First-principles data

LiAgGe$_{2}$Te$_{3}$ (#160) by hybrid DFT (HSE06) → computed band-gap energy 1.20 eV